Calculated properties

Within DFT-r2SCAN, Gd₂LiO₆Ru (P2₁/c, #14) is found to have a magnetic moment per atom of 0.00 μB per atom.
Within r2SCAN+U, Co₃CrO₁₆P₄ (Pm, #6) is found to have a magnetic moment per atom of 0.04 μB per atom.
Within DFT-r2SCAN, N₃Sr₃W (Cmcm, #63) is found to have a magnetic moment per atom of 0.09 μB per atom.
Within r2SCAN+U, O₉Sr₃Ta₂V (P3̄m1, #164) is found to have a magnetic moment per atom of 0.00 μB per atom.
Within DFT-r2SCAN, BFe₂W (Cmcm, #63) is found to have a magnetic moment per atom of 0.00 μB per atom.
Br₆LiU (C2, #5) was studied in r2SCAN+rVV10, where its magnetic moment per atom equals 0.00 μB per atom.
Cr₃Ni₁₂Ti (P4/mmm, #123) was studied in DFT-r2SCAN, where its magnetic moment per atom equals 0.42 μB per atom.
CsMgMn2I8 (R-3) was studied in r2SCAN+U+rVV10, where its magnetic moment per atom equals 0.75 μB per atom.
F₆NaNp (Fm3̄m, #225) was studied in r2SCAN+U, where its magnetic moment per atom equals 0.25 μB per atom.
NScTi₂Zn (P4/mmm, #123) was studied in DFT-r2SCAN, where its magnetic moment per atom equals 0.00 μB per atom.
CeI₂SbY (P3m1, #156) was studied in r2SCAN+rVV10, where its magnetic moment per atom equals 0.00 μB per atom.
KO₄Rb (C2/m, #12) was studied in DFT-r2SCAN, where its magnetic moment per atom equals 0.33 μB per atom.
F₄FeZn (Cmmm, #65) was studied in r2SCAN+U, where its magnetic moment per atom equals 0.00 μB per atom.
MnNiSe₄ (P2/m, #10) was studied in r2SCAN+rVV10, where its magnetic moment per atom equals 0.53 μB per atom.
Within DFT-r2SCAN, AlCo₄S₈ (F4̄3m, #216) is found to have a magnetic moment per atom of 0.08 μB per atom.
NiO₈P₂Sr₂ (P2₁/c, #14) was studied in r2SCAN+U, where its magnetic moment per atom equals 0.05 μB per atom.